Simulation summary

| compound | case | functional | remark | isotropic hyperfine interaction constant of the ¹⁷O nucleus [MHz] | ¹⁷O hyperfine coupling A_xx (smallest-magnitude principal value) [MHz] | intermediate-magnitude ¹⁷O A-tensor principal component [MHz] | principal ¹⁷O HFCC (largest in magnitude) [MHz] |
|---|---|---|---|---|---|---|---|
| amorphous-phase InGaZnO4 | O atom (neighbours Ga at 1.88 Å (which has 5 O), Zn at 1.92 Å (4 O), Zn at 1.95 Å (4 O); 3.46 Å from the defect) at an O vacancy (charge +1; the missing O was bonded to 1 Ga and 2 Zn; nearest metals Zn at 1.8 Å, Zn at 2.6 Å, Ga at 3.5 Å, Zn at 3.6 Å and Zn at 3.6 Å) | DFT-r2SCAN | not checked against measurements; a learned potential made the glass; it may ionize in a larger cell; this form is never the stable one in HSE06 | -74.0 | -61.0 | -61.0 | -101 |